Relaxed structures from a DFT study of interstitial O at the perfect basal screw dislocation in AlN (P63mc)

They can include metastable forms and reference structures, such as a clean host or a free molecule. Learned potentials proposed many of the starting structures, and made any amorphous part.

The defect in the dipole's cell (Al288N288O, charge -2), relaxed in r2SCAN:
577
Lattice="16.2484 -14.9327 1.5532 16.1962 14.9327 -1.5536 0 0 12.4276" pbc="T T T"
N 22.717 7.11 -0.731
Al 10.125 7.751 -0.586
Al 20.935 7.713 -0.488
N 20.937 9.646 -0.465
Al 11.938 5.277 -0.377
N 11.921 7.172 -0.43
N 17.309 7.192 -0.365
Al 15.52 7.77 -0.355
N 15.518 9.668 -0.36
Al 11.92 10.244 -0.445
Al 17.314 10.257 -0.358
Al 21.005 2.831 -0.292
N 15.519 4.697 -0.272
N 20.787 4.808 -0.308
Al 17.321 5.289 -0.285
N 17.312 12.154 -0.293
Al 15.519 12.739 -0.268
N 11.924 2.188 -0.152
N 17.295 2.204 -0.096
Al 15.525 2.798 -0.116
N 15.557 -0.294 0.136
Al 17.352 0.308 0.123
N 22.465 1.838 0.098
N 20.861 -0.438 0.242
Al 11.963 0.286 0.165
N 3.772 2.187 0.179
Al 29.052 2.793 0.154
N 17.358 -2.793 0.314
Al 15.571 -2.188 0.277
N 25.409 2.192 0.28
N 11.974 -2.79 0.354
Al 20.919 -2.27 0.425
N 10.202 -0.314 0.35
Al 22.651 0.13 0.412
Al 10.181 -2.203 0.493
Al 7.442 2.775 0.52
Al 25.402 5.248 0.52
N 10.182 -5.252 0.61
N 22.742 -2.8 0.649
N 7.437 4.67 0.588
Al 22.757 -4.69 0.655
Al 23.622 7.714 0.795
N 26.378 -5.29 0.946
Al 6.534 -4.701 0.904
N 6.522 -2.788 0.946
N 23.626 4.62 0.862
Al 9.222 5.26 0.962
N 9.21 7.157 0.952
Al 26.378 -2.193 1.063
Al 23.618 2.699 1.075
N 19.99 7.223 1.108
Al 12.825 7.764 1.13
N 12.826 9.657 1.116
Al 20.023 10.229 1.101
N 28.173 -2.798 1.198
Al 4.731 -2.219 1.163
N 26.398 -0.31 1.205
N 9.176 2.178 1.243
N 12.836 4.686 1.204
Al 19.963 5.314 1.216
N 14.617 7.182 1.201
Al 18.209 7.781 1.183
N 18.213 9.679 1.187
Al 14.619 10.252 1.194
Al 6.481 0.308 1.295
N 18.173 4.712 1.296
Al 14.63 5.284 1.267
N 14.62 12.148 1.27
Al 18.222 12.728 1.267
N 4.719 -0.316 1.366
N 31.771 -0.296 1.427
Al 28.155 0.294 1.387
N 19.937 2.195 1.421
Al 12.836 2.791 1.388
Al 18.206 2.805 1.436
Al 1.114 0.291 1.453
N 14.617 2.2 1.457
N 14.65 -12.738 1.654
Al 18.241 -12.146 1.691
N 12.876 -0.3 1.735
N 18.229 -0.303 1.713
Al 14.659 0.3 1.67
Al 20.023 0.326 1.71
N 28.148 2.195 1.694
N 18.259 -10.247 1.836
Al 14.671 -9.653 1.839
N 14.668 -2.785 1.846
Al 4.681 2.793 1.775
Al 26.358 2.801 1.837
N 12.886 -10.244 1.891
Al 20.049 -9.652 1.931
N 14.67 -7.757 1.91
Al 18.255 -7.172 1.937
N 18.254 -5.284 1.936
Al 14.671 -4.678 1.917
Al 12.876 -2.194 1.883
Al 18.257 -2.189 1.865
Al 9.225 0.262 1.895
N 6.434 2.162 1.936
N 20.05 -7.762 2.03
Al 12.876 -7.163 1.97
N 12.879 -5.27 1.988
Al 20.05 -4.701 2.028
N 20.033 -2.824 1.996
N 26.364 4.694 2.044
N 9.24 -7.767 2.119
N 9.239 -2.781 2.09
N 23.72 -0.355 2.082
Al 6.504 5.257 2.131
N 23.672 -5.285 2.234
Al 9.244 -4.687 2.169
Al 23.674 -2.219 2.234
Al 23.665 -7.182 2.253
N 7.456 -5.289 2.428
Al 22.708 5.245 2.437
N 22.722 7.162 2.397
Al 25.467 -4.695 2.485
Al 7.455 -2.202 2.485
Al 10.124 7.754 2.523
N 25.466 -2.807 2.578
N 10.15 4.673 2.562
Al 20.93 7.765 2.617
N 20.939 9.67 2.644
N 3.816 -2.796 2.716
N 7.503 -0.305 2.702
N 20.913 4.711 2.74
Al 11.937 5.278 2.731
N 11.92 7.173 2.678
N 17.304 7.195 2.749
N 15.519 9.669 2.748
Al 11.922 10.243 2.663
Al 17.316 10.255 2.749
Al 29.073 -2.195 2.777
Al 25.427 0.271 2.772
N 22.644 2.173 2.841
Al 10.152 2.788 2.786
N 15.511 4.697 2.843
Al 17.303 5.294 2.833
Al 15.517 7.773 2.754
N 17.314 12.153 2.815
Al 15.521 12.739 2.838
N 29.084 -0.3 2.923
Al 20.893 2.794 2.889
N 2.023 -0.303 2.979
Al 3.806 0.295 2.967
Al 30.863 0.295 2.997
N 11.925 2.189 2.957
N 17.292 2.207 3.026
Al 15.521 2.798 2.997
N 17.341 -12.742 3.219
Al 15.552 -12.145 3.224
N 15.554 -0.292 3.247
Al 17.346 0.314 3.233
N 20.935 -0.306 3.342
Al 11.963 0.288 3.272
N 3.773 2.187 3.285
Al 29.057 2.796 3.255
N 15.57 -10.248 3.375
Al 17.359 -9.654 3.398
N 17.354 -2.784 3.427
Al 15.567 -2.185 3.386
N 25.411 2.194 3.392
N 20.957 -10.243 3.483
Al 11.955 -9.648 3.456
N 17.359 -7.76 3.483
N 11.958 -7.748 3.522
Al 15.567 -7.163 3.464
N 15.568 -5.27 3.472
Al 11.965 -4.688 3.544
Al 17.362 -4.674 3.48
N 11.969 -2.794 3.462
Al 20.954 -2.192 3.532
N 10.202 -0.311 3.456
Al 22.693 0.352 3.452
Al 20.96 -7.176 3.605
N 20.964 -5.286 3.597
Al 10.18 -2.198 3.598
Al 7.442 2.776 3.627
Al 25.445 5.284 3.647
Al 10.151 -7.173 3.659
N 10.169 -5.269 3.703
N 7.437 4.671 3.695
N 22.751 -7.779 3.78
Al 22.755 -4.684 3.768
N 22.741 -2.796 3.767
Al 23.643 7.759 3.92
Al 6.538 -4.689 4.005
N 6.524 -2.782 4.049
N 23.668 4.721 4.006
N 26.378 -5.285 4.056
Al 9.221 5.261 4.069
N 9.209 7.157 4.059
Al 26.385 -2.197 4.171
Al 23.66 2.825 4.157
N 20.012 7.198 4.19
Al 12.824 7.766 4.238
N 12.828 9.658 4.223
Al 20.022 10.25 4.209
N 28.177 -2.799 4.306
Al 4.731 -2.216 4.266
N 26.414 -0.312 4.313
N 12.835 4.687 4.313
Al 20.016 5.295 4.284
N 14.615 7.183 4.309
Al 18.22 7.774 4.285
N 18.222 9.674 4.293
Al 14.62 10.253 4.302
Al 6.481 0.31 4.401
N 9.175 2.179 4.35
N 18.215 4.712 4.387
Al 14.626 5.285 4.379
N 14.623 12.148 4.377
Al 18.22 12.734 4.374
N 4.72 -0.314 4.471
N 31.774 -0.296 4.532
Al 28.17 0.292 4.493
N 19.982 2.216 4.528
Al 12.838 2.792 4.498
Al 18.215 2.808 4.544
Al 1.116 0.293 4.558
N 14.621 2.202 4.571
N 14.652 -12.737 4.759
Al 18.242 -12.145 4.795
N 12.877 -0.299 4.842
N 18.249 -0.286 4.818
Al 14.66 0.303 4.781
Al 20.038 0.334 4.844
N 28.162 2.194 4.797
N 18.261 -10.247 4.941
Al 14.664 -9.651 4.938
Al 4.681 2.793 4.881
Al 26.385 2.808 4.935
N 12.874 -10.239 4.983
Al 20.049 -9.651 5.037
N 14.664 -7.754 5.013
Al 18.26 -7.161 5.043
N 18.264 -5.268 5.042
Al 14.669 -4.676 5.022
N 14.667 -2.782 4.955
Al 12.876 -2.193 4.988
Al 18.262 -2.178 4.971
Al 9.225 0.265 5.002
N 6.434 2.163 5.043
N 20.05 -7.762 5.137
Al 12.867 -7.162 5.067
N 12.875 -5.268 5.09
Al 20.06 -4.67 5.13
N 20.05 -2.777 5.093
N 9.251 -7.745 5.234
N 9.244 -2.776 5.194
N 23.716 -0.286 5.165
N 26.391 4.7 5.15
Al 6.503 5.258 5.237
N 23.674 -5.284 5.34
Al 9.253 -4.68 5.27
Al 23.667 -2.172 5.33
Al 23.666 -7.18 5.361
N 7.461 -5.263 5.534
N 22.729 7.206 5.506
Al 25.463 -4.683 5.592
Al 7.457 -2.197 5.591
Al 22.725 5.304 5.562
Al 10.124 7.756 5.627
N 25.457 -2.788 5.684
N 10.149 4.673 5.669
Al 20.93 7.778 5.718
N 20.938 9.681 5.744
N 3.815 -2.783 5.822
N 7.505 -0.302 5.808
N 22.661 2.206 5.777
N 20.934 4.741 5.832
Al 11.935 5.279 5.838
N 11.918 7.174 5.785
N 17.311 7.194 5.848
Al 11.922 10.246 5.769
Al 29.077 -2.194 5.885
Al 25.439 0.285 5.868
Al 10.151 2.788 5.893
N 15.527 4.698 5.944
Al 17.323 5.295 5.932
Al 15.521 7.773 5.858
N 15.521 9.67 5.854
Al 17.318 10.256 5.855
N 17.314 12.154 5.92
Al 15.521 12.74 5.947
N 29.093 -0.299 6.03
Al 20.912 2.834 6.028
N 2.021 -0.299 6.087
Al 3.805 0.298 6.074
Al 30.87 0.296 6.103
N 11.924 2.19 6.063
N 17.325 2.217 6.136
Al 15.539 2.799 6.105
N 17.343 -12.741 6.323
Al 15.556 -12.143 6.328
Al 17.362 0.322 6.348
N 15.568 -0.286 6.353
Al 11.964 0.29 6.379
N 3.772 2.189 6.391
Al 29.07 2.798 6.36
N 15.571 -10.245 6.473
Al 17.36 -9.651 6.499
N 17.362 -2.773 6.532
Al 15.572 -2.181 6.492
N 20.954 -0.266 6.465
N 25.427 2.209 6.477
N 20.956 -10.243 6.589
Al 11.976 -9.64 6.562
N 17.359 -7.757 6.584
N 11.968 -7.742 6.629
Al 15.568 -7.16 6.566
N 15.572 -5.266 6.575
Al 11.971 -4.68 6.649
Al 17.366 -4.667 6.587
N 11.972 -2.788 6.568
Al 20.963 -2.163 6.648
N 10.203 -0.307 6.562
Al 22.716 0.39 6.589
Al 20.959 -7.171 6.708
N 20.965 -5.278 6.696
Al 10.183 -2.192 6.703
Al 7.441 2.776 6.733
Al 25.469 5.308 6.747
Al 10.168 -7.152 6.767
N 10.176 -5.254 6.806
N 7.436 4.67 6.801
N 22.75 -7.779 6.885
Al 22.756 -4.674 6.866
N 22.745 -2.784 6.861
Al 23.659 7.802 7.025
Al 6.537 -4.671 7.113
Al 23.687 2.838 7.129
N 23.689 4.735 7.07
N 26.379 -5.283 7.158
N 6.522 -2.77 7.155
Al 9.221 5.261 7.175
N 9.21 7.158 7.165
Al 26.385 -2.188 7.279
N 20.008 7.222 7.281
Al 12.825 7.767 7.344
N 12.827 9.659 7.329
Al 20.022 10.25 7.319
N 28.177 -2.795 7.411
Al 4.729 -2.208 7.375
N 26.424 -0.3 7.411
N 12.838 4.687 7.416
Al 20.02 5.321 7.384
N 14.617 7.184 7.412
Al 18.217 7.78 7.39
N 18.218 9.679 7.399
Al 14.619 10.254 7.408
Al 6.481 0.311 7.51
N 9.174 2.178 7.457
N 18.223 4.724 7.488
Al 14.63 5.286 7.48
N 14.62 12.15 7.484
Al 18.22 12.734 7.481
N 4.718 -0.309 7.579
N 31.773 -0.295 7.642
Al 28.179 0.297 7.598
Al 12.839 2.792 7.601
Al 1.115 0.295 7.667
N 14.622 2.202 7.669
N 20.043 2.274 7.669
Al 18.256 2.82 7.668
N 14.661 -12.737 7.865
Al 18.24 -12.144 7.902
N 12.88 -0.296 7.947
N 18.275 -0.271 7.926
Al 14.663 0.305 7.886
N 28.17 2.198 7.899
N 18.258 -10.247 8.046
Al 14.679 -9.647 8.041
Al 20.066 0.389 7.981
Al 4.68 2.793 7.989
Al 26.4 2.825 8.035
N 12.896 -10.237 8.082
Al 20.048 -9.653 8.141
N 14.673 -7.752 8.116
Al 18.259 -7.164 8.148
N 18.264 -5.272 8.146
Al 14.673 -4.672 8.127
N 14.67 -2.78 8.058
Al 12.879 -2.19 8.094
Al 18.273 -2.169 8.078
Al 9.225 0.262 8.111
N 6.433 2.164 8.15
N 20.049 -7.764 8.238
Al 12.88 -7.153 8.172
N 12.881 -5.261 8.194
Al 20.06 -4.673 8.231
N 20.054 -2.782 8.19
N 26.44 4.717 8.227
N 9.263 -7.722 8.338
N 9.246 -2.762 8.297
N 23.754 -0.337 8.259
Al 6.503 5.256 8.344
N 23.676 -5.284 8.44
Al 9.261 -4.66 8.374
Al 23.68 -2.202 8.432
Al 23.666 -7.181 8.464
N 7.471 -5.233 8.636
Al 22.76 5.378 8.627
N 22.735 7.261 8.584
Al 25.468 -4.688 8.698
Al 7.456 -2.201 8.703
N 22.742 2.117 8.681
Al 10.125 7.752 8.734
N 25.47 -2.799 8.79
N 10.151 4.673 8.775
Al 20.926 7.775 8.825
N 3.815 -2.782 8.929
N 7.502 -0.303 8.918
N 20.949 4.824 8.918
Al 11.937 5.278 8.944
N 11.92 7.172 8.89
N 20.933 9.68 8.853
Al 11.92 10.247 8.876
Al 29.074 -2.192 8.994
Al 25.448 0.293 8.967
Al 10.151 2.787 8.999
N 15.522 4.7 9.046
Al 17.319 5.296 9.032
N 17.308 7.197 8.952
Al 15.519 7.773 8.964
N 15.519 9.67 8.96
Al 17.316 10.257 8.962
N 17.313 12.155 9.027
N 29.085 -0.296 9.142
Al 15.52 12.74 9.054
N 2.021 -0.298 9.194
Al 3.805 0.296 9.183
Al 30.864 0.297 9.214
N 11.924 2.189 9.168
N 17.306 2.212 9.222
Al 15.533 2.8 9.204
Al 21.062 2.908 9.254
N 17.343 -12.739 9.432
Al 15.554 -12.143 9.439
N 15.566 -0.289 9.455
Al 11.964 0.288 9.486
Al 17.361 0.319 9.451
N 3.772 2.188 9.5
Al 29.059 2.8 9.476
N 15.571 -10.245 9.585
Al 17.36 -9.653 9.607
N 17.358 -2.784 9.628
Al 15.573 -2.184 9.597
N 20.978 -0.294 9.566
N 25.441 2.225 9.568
N 20.955 -10.243 9.696
Al 12.009 -9.63 9.659
N 17.359 -7.761 9.689
N 11.986 -7.733 9.73
Al 15.568 -7.162 9.675
N 15.569 -5.269 9.682
Al 17.364 -4.675 9.689
N 11.977 -2.784 9.674
Al 20.966 -2.188 9.75
N 10.203 -0.31 9.672
Al 22.749 0.339 9.667
Al 20.959 -7.183 9.81
N 20.965 -5.296 9.794
Al 11.98 -4.673 9.757
Al 10.184 -2.198 9.815
Al 7.441 2.774 9.84
Al 25.587 5.379 9.821
Al 10.192 -7.121 9.866
N 10.185 -5.231 9.906
N 7.436 4.669 9.908
N 22.752 -7.781 9.991
Al 22.754 -4.693 9.97
N 22.746 -2.81 9.96
Al 23.717 3.03 9.968
N 23.867 4.911 10.029
Al 6.541 -4.693 10.233
Al 23.664 7.721 10.155
N 26.379 -5.289 10.265
N 6.524 -2.782 10.267
Al 9.222 5.259 10.282
N 9.21 7.156 10.272
Al 26.379 -2.183 10.387
N 19.994 7.223 10.392
N 12.826 9.658 10.436
Al 20.023 10.233 10.432
N 28.172 -2.793 10.519
Al 4.731 -2.219 10.486
N 26.402 -0.294 10.526
N 12.838 4.686 10.523
Al 19.998 5.323 10.508
N 14.617 7.183 10.519
Al 12.826 7.765 10.45
Al 18.212 7.781 10.499
N 18.213 9.679 10.508
Al 14.618 10.253 10.515
Al 6.481 0.306 10.618
N 9.175 2.178 10.564
N 18.201 4.709 10.585
Al 14.631 5.284 10.586
N 14.619 12.149 10.591
Al 18.221 12.729 10.589
N 4.718 -0.315 10.687
N 31.771 -0.295 10.749
Al 28.16 0.302 10.711
N 19.945 2.16 10.714
Al 12.838 2.791 10.707
Al 1.114 0.293 10.775
N 14.62 2.201 10.773
Al 18.223 2.801 10.757
O 22.193 3.429 10.774
N 14.654 -12.735 10.975
Al 18.24 -12.145 11.011
N 18.245 -0.31 11.026
Al 14.662 0.302 10.99
N 28.148 2.202 11.011
N 12.879 -0.297 11.055
Al 20.046 0.313 11.079
Al 4.681 2.792 11.097
N 12.889 -10.234 11.202
N 18.258 -10.247 11.155
Al 14.676 -9.649 11.156
N 14.672 -7.754 11.227
Al 14.672 -4.677 11.237
N 14.671 -2.784 11.165
Al 12.88 -2.191 11.204
Al 18.262 -2.194 11.18
Al 9.224 0.261 11.218
Al 26.353 2.815 11.167
Al 20.048 -9.654 11.251
N 20.049 -7.764 11.348
Al 12.878 -7.158 11.288
Al 18.255 -7.173 11.255
N 12.878 -5.265 11.306
N 18.253 -5.286 11.252
Al 20.051 -4.706 11.326
N 20.036 -2.833 11.272
N 6.434 2.161 11.258
N 9.319 -7.667 11.436
N 9.244 -2.782 11.41
N 23.716 -0.353 11.361
N 26.408 4.705 11.368
Al 9.256 -4.693 11.492
Al 23.675 -2.221 11.524
Al 6.504 5.256 11.452
Al 23.666 -7.184 11.572
N 23.673 -5.288 11.55
Al 22.655 5.064 11.645
N 7.466 -5.276 11.758
Al 25.468 -4.694 11.804
Al 7.457 -2.208 11.811
N 25.465 -2.806 11.896
N 10.151 4.673 11.882
N 3.815 -2.793 12.04
N 7.503 -0.308 12.025
Al 29.072 -2.193 12.099
Al 25.396 0.302 12.089
Al 10.151 2.787 12.106
N 29.081 -0.297 12.248
N 2.022 -0.302 12.301
Al 3.805 0.294 12.29
Al 30.86 0.296 12.32
N 17.341 -12.741 12.54
Al 15.552 -12.145 12.547
N 15.569 -10.247 12.696
Al 17.358 -9.656 12.718
N 20.956 -10.243 12.804
Al 11.989 -9.644 12.793
N 17.358 -7.764 12.801
N 11.982 -7.745 12.85
Al 15.566 -7.165 12.785
N 15.567 -5.272 12.792
Al 17.363 -4.682 12.799
Al 20.958 -7.178 12.921
N 20.961 -5.286 12.909
Al 11.974 -4.681 12.87
Al 10.182 -7.149 13.004
N 22.751 -7.78 13.1
